Computed values

PBE+D3(BJ) run on trigonal ordered Hf0.5Zr0.5STe0.5Se0.5 in P3m1, #156, 2 + 2 superlattice (remark: doubtful: the cells may differ in a second way, such as a distortion that only some of them made, so their differences needn't come from the stated change) finished: average distance from Hf to its 3 nearest neighbors = 2.534 Å, average distance from Zr to its 3 nearest neighbors = 2.547 Å